Computed values

Compound; Space group; Theory; Static relative permittivity
LiLuSi₂O₆; R3̄; PBEsol; 11
CdMgSSe; Pmn2₁; PBEsol; 8
AgNa2YCl6; R3; PBEsol; 8
BiF₃; Cmcm; r2SCAN; 105